First-principles data

BEEF-vdW gives a Ru substitutional on Ta (site 4 of 4) in BaTa6O16 (barium tantalum oxide) (space group Amm2) (dopant: Ru, 8.33%) a total magnetic moment per cell of 3 μB and a maximum local spin moment of 1.842 μB.
r2SCAN+D3(BJ) gives a Bi substitutional on Te (site 2 of 2) in TaTe2H (space group R3m) (1 in every 32 substituted) a total magnetic moment per cell of 1 μB and a maximum local spin moment of 0.195 μB.
r2SCAN predicts that neutral Sb on the In site (next to 4 Sb) in In3Al3PSb5 (space group P3m1) (36-atom supercell) (remark: doubtful) has a total magnetic moment per cell of 0.126 μB and a maximum local spin moment of 0.028 μB.
HISS gives a neutral S vacancy in tavorite LiFeSO4F (space group P-1) (32-atom cell) (remark: doubtful: a reported test of magnetic order or of stability may not show what is said of it) a total magnetic moment per cell of 0.000 μB and a maximum local spin moment of 4.171 μB.